First-principles data

formula; case; theory; remark; result
one Rh atom on free-standing monolayer InSe with one Se vacancy in the upper face; -; r2SCAN+rVV10; "not checked against measurements; a trap on the path costs more to leave; from below, a trap on the path costs more to leave"; "out-of-plane diffusion barrier across the sheet from the top side, from the landing site 1.29 eV; E_a for penetration of the sheet from below, from the landing site 0.02 eV"
O2 adsorbate on Al-terminated γ-TiAl (110); -; rev-vdW-DF2; "this method missed its lab check on binding energies; a stray imaginary mode, so a lower structure may lie near; some starts fell apart, so it may be short-lived"; "harmonic ΔG_ads at 200 °C, 10 Pa -0.88 eV; harmonic ΔG_ads at 300 °C, 10 Pa -0.65 eV; harmonic ΔG_ads at 400 °C, 10 Pa -0.43 eV"
gas-phase reaction AuMe(thf) → AuMe + THF; thf: tetrahydrofuran; PBE0-D3(BJ); this method missed its lab check; "BDE_298 79.8 kJ mol⁻¹; entropy change of the reaction at 298 K and 1 bar 146 J/(mol K)"
Ba:ZrO2 in the antipolar Pbca phase, 3.12 cation% Ba, with compensating V_O on 1.56% of O sites; clamped to the polar phase's (001) plane at -2% biaxial strain, in its own lowest orientation, one quasi-random Zr31BaO63 cell; r2SCAN+rVV10; not checked against measurements; "shortest axis of the pseudocubic unit cell 4.961 angstrom; pseudocubic lattice parameter b_pc, with a_pc ≤ b_pc ≤ c_pc 5.186 angstrom; long-axis lattice parameter of the pseudocubic cell 5.291 angstrom"